First-principles data

r2SCAN meta-GGA run on Lu2S3 (R-3c), at 600 K finished: κ_lat = 3.1 W m⁻¹ K⁻¹, lattice thermal conductivity κl in the absence of isotopic disorder = 3.1 W m⁻¹ K⁻¹, lattice thermal conductivity at a crystallite size of 100 nm = 1.9 W m⁻¹ K⁻¹, lattice thermal diffusivity = 1.8 mm²/s, constant-volume heat capacity = 1.71 MJ/(m³ K), anharmonic phonon line width in % of frequency (heat-capacity-weighted average) = 3.7